Calculated properties

Compound	Method	Remark	Reaction threshold energy from thermochemistry at 0 K [eV]
gas-phase ion-pair formation e⁻ + InH(OEt) → InH⁻ + OEt⁺ (rearranged) + e⁻	ωB97M-V//ωB97X-D3(BJ)	not checked against measurements	7.77